First-principles data

amorphous oxide of Ga and Zn in the atomic ratio 1:1, Ga atom (bonded to 4 O; 3.64 Å from the defect) at an O vacancy with one H 4.0 Å away (charge -1; as H on metal; the missing O was bonded to 2 Ga and 2 Zn; the metals nearest to the vacant site are Ga at 1.3 Å, Zn at 1.8 Å, Zn at 2.1 Å, Zn at 3.2 Å and Zn at 3.4 Å); r²SCAN (remark: such values missed their lab check; a learned potential made the glass; metals trap two of the electrons); ⁷¹Ga quadrupolar coupling constant C_Q -16.9 MHz; asymmetry parameter of the nuclear quadrupole interaction 0.86
dissociation of adsorbed SiH₂Cl₂ into adsorbed SiH₂Cl and adsorbed Cl on the Si-terminated (111) surface of CoSi₂ precovered with 9.0 Cl per nm², A = 1.12 nm²; harmonic transition-state theory on rev-vdW-DF2 (remark: this method missed its lab check on clean surfaces' barriers; the surface itself rearranges; the layer rearranges into a higher form than its reference, and a lower one may exist; the barrier may be too high, as the path starts above the reactants' lowest state; may include a further rebuilding of the surface); 300 °C reverse rate constant per site at unit coverages, log10(k/s⁻¹) -3.7
Ga7AlAs8 (F-43m), Si on As's site, an ordered alloy, on the 16e site with 4 Ga neighbours at a mean 2.46 Å, in the growth that favours it most, with chemical potentials relative to the elements of 0 eV for Si and -0.9 eV for As; r2SCAN with HSE06 band edges + a hydrogenic model with r2SCAN's band mass (remark: not checked against measurements); charge-state 0 formation energy (EF at the VB maximum) 0.99 eV
interstitial nitrogen just below the Ni/Si-terminated (010) surface of NiSi, cell axes ordered b < a < c, 10.4 atoms/nm² of N (6 per cell), weakest-bound adatom at its most stable site no deeper than 2.15 Å, remaining adatoms on the surface; RPBE on rescaled rev-vdW-DF2 geometries (remark: the same calculation in rev-vdW-DF2 missed its lab check on pure metals; a host atom moved far off its site; metastable, as a structure with a displaced host atom lies lower); energy difference ΔE with respect to N at the surface adsorption site 0.97 eV